First-principles data

| formula | space group | case | theory | remark | total magnetic moment per atom [μB/atom] | experiment |
|---|---|---|---|---|---|---|
| Ni4Cu5 (110) | I4/mmm | 10.5 Å film | HSE06 | doubtful: the cells may be in different spin or electronic states, so their differences needn't come from the stated change | 0.4 | - |
| LaScTi2O6 | R3 | - | r²SCAN+rVV10 | - | 0.2 | - |
| FeNbGe2 (100) | P4/nmm | 3.6 Å film | HSE06 | - | 0.5 | - |
| HfTiV2Se8 | C2/m | - | r²SCAN+D3(BJ) | - | 0.2 | - |
| Co2NiCu3 (11-20) | P3m1 | 3.7 Å film | r2SCAN | - | 0.8 | - |
| Co | Fm-3m | - | r2SCAN | - | 1.8 | saturation moment per atom 1.7 μB (close-packed cubic) |
| CsFe2Sb2 | I4/mmm | - | TM | doubtful: the cells may differ in a second way, such as a distortion that only some of them made, so their differences needn't come from the stated change | 0.8 | - |
| Hf2VS6 | R-3 | - | WC | - | 0.1 | - |
| CrAs2 | Cmc21 | (100) surface, 9.1 Å film | HSE06 | - | 0.9 | - |
| EuAgSeF | P4/nmm | - | HISS | - | 1.8 | - |
| EuIrSn2 | Cmcm | - | r2SCAN | - | 1.7 | - |
| UCrO4 | P21/c | - | HSE06 | - | 0.7 | - |